DFT results

r2SCAN predicts that the O-O pair (interstitial O) in Mo (Im-3m) (108-site supercell) (remark: not checked against measurements; the interaction reaches far, so further shells and periodic images may matter) has a binding energy E_b in the most energetically favorable arrangement identified (positive values indicate attraction) of 0.944 eV.